Simulation summary

- Pb$_{6}$S$_{2}$Te$_{3}$Se (Cm, No. 8): vdW-DF-cx (remark: doubtful: it includes the strain energy of another functional's geometry) ΔE$_{mix}$ vs. P$\bar{3}$m1 Pb$_{3}$STe$_{2}$ and P$\bar{3}$m1 Pb$_{3}$SSe$_{2}$ 5.119 meV/atom
- monoclinic Pb3STeSe (C2/m): HSE06 (remark: doubtful: it includes the strain energy of another functional's geometry) ΔE$_{mix}$ vs. P$\bar{3}$m1 Pb$_{3}$STe$_{2}$ and P$\bar{3}$m1 Pb$_{3}$SSe$_{2}$ 13.94 meV/atom